Simulation summary

1. La2ScPd3Ge4 in P-4m2: r²SCAN plasma frequency 3.42 eV, rms Fermi velocity 4.83 ×10⁵ m/s, resistivity times mean free path 21.6 ×10⁻¹⁶ Ω m², lowest plasma frequency 1.63 eV, highest plasma frequency 4.02 eV, resistivity times mean free path along best axis 15.9 ×10⁻¹⁶ Ω m²
2. tetragonal V5CdRb4O15Cl in P4: r²SCAN bulk over shear modulus 1.98, longitudinal sound speed 4.32 km/s, transverse sound speed 2.37 km/s, mean sound speed 2.65 km/s, Debye temperature 301 K, minimum lattice thermal conductivity 0.74 W/(m K)
3. tetragonal Sn2NiMg2 in I4_1/amd: r²SCAN interband ε2 (0.5 eV) 115, interband ε2 (0.75 eV) 70, interband ε2 (1 eV) 38, interband ε2 (1.25 eV) 27, interband ε2 (1.5 eV) 17, interband ε2 (2 eV) 13
4. monoclinic Mo2Ta6Hf in C2/m: r²SCAN quadrupole coupling size (Mo) 1.81 MHz, highest NQR line (Mo) 0.518 MHz
5. cubic PbNaFr2F6 in Fm-3m: HSE calculated least direct gap 1.52 eV, calculated band gap with spin-orbit coupling 1.26 eV
6. monoclinic Zn2CuF6 in P2_1/c: r²SCAN elastic constant (C44) 17.8 GPa, elastic constant (C55) 22.4 GPa, elastic constant (C66) 28.9 GPa, elastic constant (C15) -18.8 GPa, elastic constant (C25) -5.9 GPa, elastic constant (C35) -1.9 GPa
7. monoclinic K2RbCs3Cl6 in C2/m: r2SCAN+rVV10 mean electron effective mass 0.44 m_e
8. rhombohedral K2CaSe2O6 in R-3m: r²SCAN electron mass (in the ab plane) 1.6 m_e, electron mass (along c) 16 m_e
9. rhombohedral Cu2PtPd in R3m: r²SCAN mean Bader basin volume (Pd) 15.2 Å³, mean Bader basin volume (Pt) 16.3 Å³, mean Bader basin volume (Cu) 11.3 Å³
10. rhombohedral MgCaAsBr in R-3m: r2SCAN+rVV10 distance to the next valence band 0.00 eV
11. monoclinic La2Br5 in P2_1/m: HSE calculated least direct gap 1.17 eV
12. cubic SnCo3N in Fd-3m: r²SCAN colour CIELAB (L*) 77, colour CIELAB (a*) 1, colour CIELAB (b*) 1, colour CIELAB (C*) 2